Simulation summary

Hf2Ag in I4/mmm was studied in r2SCAN, where its average volume per atom equals 20.3 Å³ per atom.
ordered Ge0.25Si0.75 in Pmn2_1 ((001)-plane biaxial strain: -0.75%) was studied in MACE-MPA-0 (machine-learned potential), where its average volume per atom equals 20.9 Å³ per atom.